crystal	functional	work of separation [J/m²]	shortest distance across [Å]	interface dipole [eV]
I41/amd YVO4(110) on I4/mcm BaTe2(101)	r2SCAN+rVV10	0.578	2.62	1.02
cubic ZnS(110) deposited on HgCdTe$_{2}$(100) [zincblende (110)]	r2SCAN+rVV10	0.260	2.64	0.410